With r2SCAN, we obtain for the complex formed by Sc replacing Zr and Hf replacing Zr in monoclinic ZrO2 (charge -1, atom: O with 2 Zr at 2.13 to 2.24 Å, 1 Hf at 2.20 Å and 1 Sc at 2.21 Å, 2.2 Å from the defect) a QTAIM atomic charge of O in the ground state of -1.36 e and a change in O Bader charge relative to the perfect crystal of 0.00 e.
Calculations on the complex formed by interstitial Ni and a Ga substitutional in diamond cubic Si [Fd-3m, no. 227] (charge -1, atom: Si with 3 Si at 2.34 Å and 1 Ga at 2.39 Å, 2.4 Å from the defect) with HSE06 ΔSCF on r2SCAN geometries (remark: such values missed their lab check; one k-point can split like atoms by about 0.3 eV; the frozen core may make Si's shifts 10 to 20% too large) yield an EB(Si 2p) − EB(Si 2p, perfect crystal) of -0.74 eV.
Calculations on Rh diffusing by the vacancy mechanism in hexagonal TiB2 [P6/mmm, no. 191] (substitutional on the Ti site, paired with a Ti vacancy, chemical potentials limited by the elemental phases or spontaneous vacancy formation, competing compounds neglected) with optB86b-vdW on r2SCAN geometries (remark: the same calculation in r2SCAN missed its lab check; may not be converged with the cell's size; diffusion in real samples may be far faster) yield an activation energy for diffusion including vacancy formation in the titanium-rich limit of 10.04 eV and an activation energy for diffusion including vacancy formation in the boron-rich limit of 6.75 eV.
Calculations on the reaction O-InMe2* + H → O-InMe* + CH4 (ligand's removal by a hydrogen atom; following O-H* + InMe3 → O-InMe2* + CH4; the grafted In is bonded to one O and one OH of the surface) on α-cristobalite SiO2(101) with 4.9 single silanols per nm² (1.63 nm² cell) with RPBE//r2SCAN+rVV10 (remark: not checked against measurements) yield an energy of the separated products relative to the separated reactants of -2.18 eV, a net energy change for adsorption plus surface reaction, starting from separated reactants and excluding product desorption of -2.04 eV and an energy cost of releasing the product molecule from the surface into the gas phase of -0.14 eV.
Calculations on a freestanding 1.11-nm-thick (10-10)-oriented thin film of trigonal Ni2Al3 [P-3m1, no. 164] (thickness 10 atomic layers, two Al-terminated surfaces, T = 300 K, I ∥ [1-210]) with RPBE on rescaled r2SCAN geometries (remark: not checked against measurements) yield a Sharvin conductance per unit width with EF shifted by -0.2 eV of 7.36 G₀/nm, a Sharvin conductance per unit width with EF shifted by -0.1 eV of 6.83 G₀/nm, a Sharvin conductance per unit width with EF shifted by +0.1 eV of 7.01 G₀/nm and a Sharvin conductance per unit width with EF shifted by +0.2 eV of 8.29 G₀/nm.
With harmonic transition-state theory on optB88-vdW//rev-vdW-DF2, we obtain for SiBrI3(ads) → SiI3(ads) + Br(ads) on clean Si-terminated ZrSi2(021), axes c < a < b (remark: the same calculation in rev-vdW-DF2 missed its lab check on barriers; an adsorbed state has a lower form, perhaps behind a barrier; the surface itself rearranges; only an estimate, as no saddle converged) a 200 °C forward rate constant, log10(k/s⁻¹) of 10.2, a 300 °C forward rate constant, log10(k/s⁻¹) of 10.4 and a 400 °C forward rate constant, log10(k/s⁻¹) of 10.6.
Calculations on the reaction Hf(C2H5)2* + F* + C2H6(g) → Hf(C2H5)3* + HF(g) at a top Hf atom (originally bonded to 6 F) on (-111) surface of HfF4 (1.78 nm² supercell) with RPBE//r2SCAN+rVV10 (remark: not checked against measurements) yield a reaction energy ΔE for taking up the ligand of 3.11 eV.
With r2SCAN on HSE06 geometries, we obtain for a Hf substitutional in diamond (C) (charge -1, spin 1/2, about D2d symmetry, nucleus: C with 4 C at 1.51 to 1.54 Å, 5.07 Å from the atom with the most spin, mean of 8 alike) (remark: in a test radical the isotropic part was over 25% off the all-electron value) a ¹³C isotropic hyperfine parameter a_iso of 8.45 MHz and an anisotropic ¹³C HFC A_aniso (A∥ = A_iso + 2A_aniso) of -0.07 MHz.
With RPBE//rev-vdW-DF2, we obtain for the reaction NH* + O* → OH* + N* on Si/Ti-terminated C54-TiSi2(131) (axes a < b < c) (remark: not checked against measurements) a reaction energy with each species adsorbed separately of 0.72 eV.
Calculations on the complex formed by interstitial H and Sc replacing Hf in HfZrO4 [Pc, no. 7] (polar orthorhombic phase, Hf and Zr in alternate (001) planes, charge -1, spin 1/2, about C1 symmetry, nucleus: O with 2 Hf at 2.11 to 2.27 Å and 2 Zr at 2.14 to 2.23 Å, 2.23 Å from the atom with the most spin) with r2SCAN on HSE06 geometries (remark: this charge is never the stable one; in a test radical the isotropic part was over 25% off the all-electron value) yield an isotropic hyperfine interaction with the oxygen-17 nucleus of -15.5 MHz and an anisotropic part b of the ¹⁷O hyperfine interaction (A∥ = a_iso + 2b) of -5.80 MHz.
Calculations on the complex formed by Li replacing Zn and Li replacing Zn in wurtzite ZnO (charge -1, spin 1/2, about C1 symmetry, nucleus: O with 4 Zn at 1.95 to 1.99 Å, 3.06 Å from the atom with the most spin) with DD-PBE0 on HSE06 geometries yield an isotropic hyperfine interaction with the oxygen-17 nucleus of -2.53 MHz, an anisotropic part b of the ¹⁷O hyperfine interaction (A∥ = a_iso + 2b) of -4.46 MHz, a ¹⁷O nuclear quadrupole coupling e²Qq/h of -0.46 MHz and a spin density integrated over the atom's Voronoi cell of 0.023 electrons.
With DD-r2SCAN, we obtain for the complex formed by vanadium replacing Si and Sc replacing Si in 4H-SiC [P6_3mc, no. 186] (kk configuration on Si sites, total magnetic moment 1 μ_B for q = +1 and 0 μ_B for q = 0, metastable configuration for q = 0) (remark: such values missed their lab check) a PL FWHM (0 K, electron capture, initial charge +1) of 0.42 eV.
With r2SCAN on r2SCAN+rVV10 geometries, we obtain for an N atom (bonded to 2 C and Zr, and to Ru of the surface; one of 3 alike) of intact adsorbed Zr(NEtMe)4 on bare (0001)-oriented ruthenium surface (surface concentration Γ = 0.63 nm⁻²) an atoms-in-molecules (AIM) charge on N in the ground state of -1.22 e, a Bader charge on N in the core-hole state, including the charge of the hole of -1.19 e and a core-hole-induced increase in the adsorbate's Bader electron count (overestimates CT) of 0.65.
With harmonic transition-state theory on optB88-vdW//rev-vdW-DF2, we obtain for Zr(CH3CH(CH2)CH3)F3(ads) → ZrF3(ads) + CH3CH(CH2)CH3(ads) on D0₂₃ ZrAl3(110) (Al-terminated) (remark: the same calculation in rev-vdW-DF2 missed its lab check on barriers) a 200 °C forward rate constant, log10(k/s⁻¹) of 0.4, a 300 °C forward rate constant, log10(k/s⁻¹) of 2.6, a 400 °C forward rate constant, log10(k/s⁻¹) of 4.2 and a log10(k_rev/s⁻¹) at 300 °C, per site at unit coverages of 5.5.
With r2SCAN on r2SCAN+rVV10 geometries, we obtain for intact adsorbed WOCl4 on clean (110)-oriented NiAl surface (surface concentration Γ = 1.08 nm⁻²) (remark: partly dissociated, with a bond stretched by over 18%) a work function after adsorption of 5.53 eV.
Calculations on a free-standing (110) film of 6 cation layers cut from rutile (P42/mnm) TiO2 (2×1 cell, bare, doped with 2 Lu for Ti and 1 O vacancy per 38 Å² cell, dopants in the middle layers) with one-shot HSE06 on r2SCAN+rVV10 orbitals and geometries (remark: not checked against measurements) yield a solution energy (taking up bixbyite Lu2O3 and giving off rutile TiO2) of 1.210 eV per Lu.